First-principles data

| compound | space group | method | volume [Å³ per atom] |
|---|---|---|---|
| ordered BSe0.5S0.5 | P6_3mc | r²SCAN | 16 |
| GeSbSe2Br | R3m | r2SCAN+rVV10 | 27 |